DFT results

r2SCAN+rVV10 gives GaCl₃/fluorinated m-HfO₂(1̄11) (18.3 F nm⁻²) (molecular adsorbate, areal density 0.76 nm⁻²) (remark: the surface is metastable, as it has a lower form; a bond of the surface opens) a shortest bond from adsorbate Cl to surface Hf of 2.80 Å, a shortest bond from adsorbate Ga to surface F of 1.97 Å and a largest change in Ga-Cl bond length on adsorption of 0.140 Å.